Calculations on C on O's site with added H near the interface of amorphous SiO2 on amorphous InGaZnO4 (model 2) (6.6 Å into the amorphous InGaZnO4 from interface 1) with HISS (remark: one site in one model; one charge is only metastable; the defect moves or rebonds away from this site; a nearby site is lower; a lower state of another sort isn't counted; includes a wider rearrangement of the stack; an unsure charge correction; its depth differs with its charge; the same calculation in HSE06 missed its lab check) yield a transition level above valence band of amorphous InGaZnO4 (+4/+3) of 7.19 eV. With HISS, we obtain for near-interface Zn_Al in an a-Al2O3/a-InGaZnO4 stack (4.9 Å into the amorphous Al2O3 from interface 2, at a site bonded to 5 O) (remark: one site in one model; the same calculation in HSE06 missed its lab check) a transition level above valence band of amorphous InGaZnO4 (0/-1) of 1.79 eV. Calculations on near-interface Zn_Hf in an a-HfO2/a-InGaZnO4 stack (2.6 Å into the amorphous HfO2 from interface 2, at a site bonded to 6 O) with TASK (remark: one site in one model; one charge is only metastable; includes a wider rearrangement of the stack; involves a charge at which the stack's own anions bond to each other; not converged with the cell's size; the same calculation in HSE06 missed its lab check) yield a transition level above valence band of amorphous InGaZnO4 (+2/+1) of -0.85 eV.